(10-10) C14 ZrOs2 surface, film thickness 9.0 Å
functional: DFT-LDA
work function: 3.72 eV

Al4AsP3 (P-43m)
functional: LAK
me*: 0.32 m0